Calculated properties

Calculations on acid hydrolysis of the Si–N bond in the silicon nitride cluster model Si(OH)3-NHSiF3 by H3O⁺ in aqueous solution (3 extra explicit H2O, [etchant] = 1 M, associative pathway) with B3LYP-D4/C-PCM (remark: this method missed its lab check; probably too high, as the hydronium must stay beside the bond; ωB97M-V's Si-N barriers are far below those from measured etch rates) yield a Gibbs energy rise at 25 °C (between the two points that set ωB97M-V's barrier) of 82.6 kJ/mol.
With B3LYP-D4/C-PCM, we obtain for the aqueous cleavage of the Si-H bond of SiH(SiH3)2-H (a cluster model of silicon) by OH⁻ (1 further explicit water, etchant at 1 mol/L, associative path) (remark: this method missed its lab check; with so few waters the separated reactants lie too high, so the etchant seems too reactive) a Gibbs energy rise at 25 °C (between the two points that set ωB97M-V's barrier) of 61.5 kJ/mol.
With B3LYP-D4/C-PCM, we obtain for the aqueous cleavage of the Si-N bond of SiF3-N(SiH3)2 (a cluster model of silicon nitride) by OH⁻ (3 further explicit waters, etchant at 1 mol/L, associative path) (remark: this method missed its lab check; ωB97M-V's Si-N barriers are far below those from measured etch rates) a Gibbs energy rise at 25 °C (between the two points that set ωB97M-V's barrier) of 87.2 kJ/mol.
Calculations on the aqueous oxidation of the Si-H bond of Si(SiH3)3-H (a cluster model of silicon) by H2O2 with F⁻ (3 additional explicit water molecules, 1 M preassociated etchant, stepwise oxidation) with B3LYP-D4/C-PCM (remark: this method missed its lab check) yield a Gibbs energy rise at 25 °C (between the two points that set ωB97M-V's barrier) of 129.8 kJ/mol.
With B3LYP-D4/C-PCM, we obtain for the aqueous cleavage of the Si-O bond of Si(CH2SiH3)(OH)2-OSiH3 (a cluster model of a low-k film or a silane's monolayer) by OH⁻ (3 extra explicit H2O, [etchant] = 1 M, associative pathway) (remark: this method missed its lab check) a Gibbs energy rise at 25 °C (between the two points that set ωB97M-V's barrier) of 77.5 kJ/mol.
With B3LYP-D4/C-PCM, we obtain for the Si–H bond-breaking reaction of Si(OSiH3)2(SiH3)–H, a cluster model for native SiO_x on Si, with HF2⁻(aq) (3 extra explicit H2O, [etchant] = 1 M, associative pathway) (remark: this method missed its lab check; a lower path may exist) a Gibbs energy rise at 25 °C (between the two points that set ωB97M-V's barrier) of 100.9 kJ/mol.
With B3LYP-D4/C-PCM, we obtain for neutral hydrolysis of the Si–C bond of the SiC or SiCO model cluster Si(OH)3-CH2SiH3 in water (1 further explicit water, in pure water, direct path with no adduct) (remark: this method missed its lab check) a Gibbs energy rise at 25 °C (between the two points that set ωB97M-V's barrier) of 213.2 kJ/mol.
Calculations on HF-induced splitting of Si(OSiH3)2F-OSiH3 (SiO2 model cluster) at its Si–O bond under aqueous conditions (3 extra explicit H2O, [etchant] = 1 M, associative pathway) with B3LYP-D4/C-PCM (remark: this method missed its lab check) yield a Gibbs energy rise at 25 °C (between the two points that set ωB97M-V's barrier) of 61.2 kJ/mol.
With B3LYP-D4/C-PCM, we obtain for the cleavage of the Si–N bond of the silicon nitride cluster model Si(NH2)2F-NHSiH3 by H3PO4 in aqueous solution (3 extra explicit H2O, [etchant] = 1 M, associative pathway) (remark: this method missed its lab check; probably overstates the barrier, as another protonated group would leave first; ωB97M-V's Si-N barriers are far below those from measured etch rates) a Gibbs energy rise at 25 °C (between the two points that set ωB97M-V's barrier) of 25.0 kJ/mol.
With B3LYP-D4/C-PCM, we obtain for the breaking of the germanium-germanium bond in Ge(GeH3)(OH)2-GeH3 (a molecular model of germanium) by liquid water (in neat water with 3 additional explicit waters, associative route) (remark: this method missed its lab check; ωB97M-V's barriers for Ge and SiGe are far above those from measured etch rates) a Gibbs energy rise at 25 °C (between the two points that set ωB97M-V's barrier) of 141.3 kJ/mol.
With B3LYP-D4/C-PCM, we obtain for HF-induced splitting of GeH2(OH)-SnH3 (GeSn model cluster) at its Ge–Sn bond under aqueous conditions (3 extra explicit H2O, [etchant] = 1 M, associative pathway) (remark: this method missed its lab check) a Gibbs energy rise at 25 °C (between the two points that set ωB97M-V's barrier) of 117.1 kJ/mol.
With B3LYP-D4/C-PCM, we obtain for HF-induced Si–N bond breaking in water at the Si(NH2)-NH vertex of a Si4(NH)6 cage that represents silicon nitride and carries H at its remaining vertices (3 more waters included explicitly, 1 mol dm⁻³ etchant, proceeds directly with no adduct) (remark: this method missed its lab check; ωB97M-V's Si-N barriers are far below those from measured etch rates) a Gibbs energy rise at 25 °C (between the two points that set ωB97M-V's barrier) of 2.0 kJ/mol.
Calculations on H3PO4-mediated hydrolytic Si-O cleavage of SiF3-OB(OH)2 (a cluster representing borosilicate glass) in water (3 extra explicit H2O, [etchant] = 1 M, associative pathway) with B3LYP-D4/C-PCM (remark: this method missed its lab check) yield a Gibbs energy rise at 25 °C (between the two points that set ωB97M-V's barrier) of 30.2 kJ/mol.
With B3LYP-D4/C-PCM, we obtain for the aqueous cleavage of the Mo-O bond of MoO2(OH)-OMoO2OH (a cluster model of MoO3) by acetic acid (3 further explicit waters, etchant at 1 mol/L, a path on which the metal first binds the new group) (remark: this method missed its lab check; rough, as its top isn't a saddle; B3LYP-D4 and ωB97M-V disagree, so the saddle may be misplaced; the metal has fewer neighbors than in many solids, so may react far more easily than its film; the metal may hold too few waters; ωB97M-V's barriers on metals are below measured ones; forms with a further bridge, which can be much lower, were left out) a Gibbs energy rise at 25 °C (between the two points that set ωB97M-V's barrier) of 28.2 kJ/mol.
Calculations on the cleavage of the In–N bond by aqueous F⁻ in the In(OH)F(H2O)-NHIn(OH)2(H2O) cluster model of InN (3 added explicit waters, c(etchant) = 1 mol/L, via initial addition of the new group to the metal) with B3LYP-D4/C-PCM (remark: this method missed its lab check; the metal has fewer neighbors than in many solids, so may react far more easily than its film; the metal may hold too few waters; ωB97M-V's barriers on metals are below measured ones; forms with a further bridge, which can be much lower, were left out) yield a Gibbs energy rise at 25 °C (between the two points that set ωB97M-V's barrier) of 71.0 kJ/mol.
With B3LYP-D4/C-PCM, we obtain for the aqueous cleavage of the Si-O bond of Si(CH3)(OH)2-OSiH3 (a cluster model of a low-k organosilicate) by water (helped by H2PO4⁻) (3 extra explicit H2O, [etchant] = 1 M, associative pathway) (remark: this method missed its lab check) a Gibbs energy rise at 25 °C (between the two points that set ωB97M-V's barrier) of 87.0 kJ/mol.
Calculations on the aqueous cleavage of the Si-O bond of Si(OH)3-OSiH3 (a cluster model of SiO2) by water (2 further explicit waters, in pure water, associative path) with B3LYP-D4/C-PCM (remark: this method missed its lab check) yield a Gibbs energy rise at 25 °C (between the two points that set ωB97M-V's barrier) of 100.8 kJ/mol.
With B3LYP-D4/C-PCM, we obtain for the aqueous oxidation of the Si-H bond of SiH(SiH3)2-H (a cluster model of silicon) by H2SO5 (3 further explicit waters, etchant at 1 mol/L, its parts already together, one-step oxidation) (remark: this method missed its lab check; B3LYP-D4 and ωB97M-V disagree, so the saddle may be misplaced) a Gibbs energy rise at 25 °C (between the two points that set ωB97M-V's barrier) of 103.7 kJ/mol.
With B3LYP-D4/C-PCM, we obtain for the aqueous cleavage of the Si-O bond of Si(OSiH3)F2-OSiH3 (a cluster model of SiO2) by HF (no further explicit waters, etchant at 1 mol/L, associative path) (remark: this method missed its lab check) a Gibbs energy rise at 25 °C (between the two points that set ωB97M-V's barrier) of 118.0 kJ/mol.
With B3LYP-D4/C-PCM, we obtain for the aqueous oxidation of the Ge-Si bond of Ge(SiH3)(OH)2-SiH3 (a cluster model of SiGe) by H2SO5 (3 further explicit waters, etchant at 1 mol/L, its parts already together, multistep oxidation) (remark: this method missed its lab check; a lower path may exist; ωB97M-V's barriers for Ge and SiGe are far above those from measured etch rates) a Gibbs energy rise at 25 °C (between the two points that set ωB97M-V's barrier) of 69.3 kJ/mol.
Calculations on the aqueous-phase scission of the Si-O linkage by F⁻ in the Si(CH3)(OH)2-OH cluster representing a low-κ organosilicate dielectric (3 extra explicit H2O, [etchant] = 1 M, associative pathway) with B3LYP-D4/C-PCM (remark: this method missed its lab check) yield a Gibbs energy rise at 25 °C (between the two points that set ωB97M-V's barrier) of 89.4 kJ/mol.
With B3LYP-D4/C-PCM, we obtain for the aqueous cleavage of the Si-O bond of Si(OPO(OH)2)(OSiH3)2-OSiH3 (a cluster model of SiO2) by HF2⁻ (3 extra explicit H2O, [etchant] = 1 M, associative pathway) (remark: this method missed its lab check) a Gibbs energy rise at 25 °C (between the two points that set ωB97M-V's barrier) of 41.4 kJ/mol.
With B3LYP-D4/C-PCM, we obtain for the aqueous cleavage of the Si-Si bond of SiH2(SiH3)-SiH3 (a cluster model of silicon) by HF (no further explicit waters, etchant at 1 mol/L, direct path with no adduct) (remark: this method missed its lab check) a Gibbs energy rise at 25 °C (between the two points that set ωB97M-V's barrier) of 183.3 kJ/mol.
Calculations on Si-Si oxidation in Si(SiH3)F2-SiH3 (Si cluster model) by aqueous H2O2 + HF (3 additional explicit water molecules, 1 M preassociated etchant, stepwise oxidation) with B3LYP-D4/C-PCM (remark: this method missed its lab check) yield a Gibbs energy rise at 25 °C (between the two points that set ωB97M-V's barrier) of 59.1 kJ/mol.
Calculations on the Si–C bond-breaking reaction of SiF3-CH(SiH3)2 (a cluster modeling SiC or SiCO) with F⁻ in water (3 extra explicit H2O, [etchant] = 1 M, associative pathway) with B3LYP-D4/C-PCM (remark: this method missed its lab check) yield a Gibbs energy rise at 25 °C (between the two points that set ωB97M-V's barrier) of 130.3 kJ/mol.
Calculations on HF-induced splitting of Ga(OH)2(H2O)-OGa(OH)2(H2O) (Ga2O3 model cluster) at its Ga–O bond under aqueous conditions (3 added explicit waters, c(etchant) = 1 mol/L, via initial addition of the new group to the metal) with B3LYP-D4/C-PCM (remark: this method missed its lab check; the metal has fewer neighbors than in many solids, so may react far more easily than its film; the metal may hold too few waters; ωB97M-V's barriers on metals are below measured ones; forms with a further bridge, which can be much lower, were left out) yield a Gibbs energy rise at 25 °C (between the two points that set ωB97M-V's barrier) of 39.7 kJ/mol.
With B3LYP-D4/C-PCM, we obtain for Si–Ge bond cleavage in Si(GeH3)(OH)2-GeH3 (a cluster model of SiGe) by HF2⁻ in aqueous solution (no further explicit waters, etchant at 1 mol/L, associative path) (remark: this method missed its lab check; with so few waters the separated reactants lie too high, so the etchant seems too reactive; ωB97M-V's barriers for Ge and SiGe are far above those from measured etch rates) a Gibbs energy rise at 25 °C (between the two points that set ωB97M-V's barrier) of 47.7 kJ/mol.
With B3LYP-D4/C-PCM, we obtain for the splitting of the Ge-Ge bond by aqueous F⁻ in the Ge(GeH3)(OH)2-GeH3 cluster representing germanium (3 more waters included explicitly, 1 mol dm⁻³ etchant, proceeds directly with no adduct) (remark: this method missed its lab check; ωB97M-V's barriers for Ge and SiGe are far above those from measured etch rates) a Gibbs energy rise at 25 °C (between the two points that set ωB97M-V's barrier) of 125.0 kJ/mol.
With B3LYP-D4/C-PCM, we obtain for the aqueous cleavage of the Si-B bond of Si(OH)3-BH3⁻ (a cluster model of boron-doped silicon) by water (3 further explicit waters, in pure water, direct path with no adduct) (remark: this method missed its lab check) a Gibbs energy rise at 25 °C (between the two points that set ωB97M-V's barrier) of 121.4 kJ/mol.
With B3LYP-D4/C-PCM, we obtain for the reaction in water of the HF2⁻ anion with the silicon nitride model compound Si(NH2)2F-NHSiH3 to break the Si–N bond (2 extra explicit H2O, [etchant] = 1 M, associative pathway) (remark: this method missed its lab check; probably overstates the barrier, as another protonated group would leave first; ωB97M-V's Si-N barriers are far below those from measured etch rates) a Gibbs energy rise at 25 °C (between the two points that set ωB97M-V's barrier) of 62.5 kJ/mol.
With B3LYP-D4/C-PCM, we obtain for HCl-induced splitting of Ti(OH)3-OTi(OH)3 (TiO2 model cluster) at its Ti–O bond under aqueous conditions (pathway with the new ligand coordinating to the metal first, 3 additional explicit waters, preformed etchant complex at 1 mol/L) (remark: this method missed its lab check; the metal has fewer neighbors than in many solids, so may react far more easily than its film; the metal may hold too few waters; ωB97M-V's barriers on metals are below measured ones; forms with a further bridge, which can be much lower, were left out) a Gibbs energy rise at 25 °C (between the two points that set ωB97M-V's barrier) of 52.1 kJ/mol.
With B3LYP-D4/C-PCM, we obtain for the aqueous cleavage of the Zr-O bond of Zr(OH)3-OSi(OH)3 (a cluster model of a silicate of Zr) by HF2⁻ (3 further explicit waters, etchant at 1 mol/L, a path on which the metal first binds the new group) (remark: this method missed its lab check; the metal has fewer neighbors than in many solids, so may react far more easily than its film; the metal may hold too few waters; ωB97M-V's barriers on metals are below measured ones; forms with a further bridge, which can be much lower, were left out) a Gibbs energy rise at 25 °C (between the two points that set ωB97M-V's barrier) of 54.4 kJ/mol.